DFT results

PBEsol on HSE06 geometries gives a vacancy of In next to interstitial H in bixbyite In2O3 (Ia-3) (charge -1, spin 1/2, on the In site with 6 O at a mean 2.19 Å, about C1 symmetry, nucleus: In with 6 O at 2.13 to 2.25 Å, 2.25 Å from the atom with the most spin) (remark: this charge is never the stable one; the isotropic part lacks core polarization) an A_iso(¹¹⁵In) of -77.6 MHz and an anisotropic ¹¹⁵In hyperfine interaction constant b (A∥ = a + 2b) of -2.22 MHz.